| Crystal | Space group | Method | Result |
|---|---|---|---|
| Ba2CuAu3Bi4 | P-4m2 | r²SCAN+rVV10 | absorptive part ε_2 of the interband dielectric function averaged from 800 to 2500 nm 19 |
| VCo5Ga2 | I4/mmm | DFT-r2SCAN | bulk modulus K 175 GPa |
| TiRuC | P-62m | DFT-r2SCAN | size of the Ru NMR quadrupolar coupling C_Q 37.5 MHz; highest Ru NQR frequency 11.2 MHz |
| AuBe12 | I4/mmm | DFT-r2SCAN | E_form 0.09 eV/atom |